Simulation summary

Formula & Symmetry & Case & Method & Remark & Result \\
\hline
tetragonal CoPtNi₂Al₄ & #139 & neutral Pt-on-Ni antisite defect, 32-atom simulation cell & DFT (PBEsol) & - & density of states within about 0.4 eV of the Fermi level 0.491 states/eV per atom; spin polarisation near the Fermi level -11.38 %; net spin moment of the cell 3.152 μB; largest spin moment on one atom 0.699 μB \\
trigonal TiMoSe₃Te & #156 & neutral Te-on-Se antisite defect (site 3 of 3), 24-atom simulation cell & r2SCAN meta-GGA & - & density of states within about 0.4 eV of the Fermi level 0.333 states/eV per atom \\
tetragonal InSn₂Se₄ & #122 & - & vdW-DF2 & - & density of states within about 0.4 eV of the Fermi level 0.295 states/eV per atom \\
MgLa2FeO6 & R-3 & neutral Fe-on-Mg antisite, 40-atom cell & HSE06 hybrid DFT & doubtful: the run may have ended in a false, metastable or unconverged electronic or spin state & density of states within about 0.4 eV of the Fermi level 0.001 states/eV per atom; net spin moment of the cell 12 μB; largest spin moment on one atom 4.043 μB \\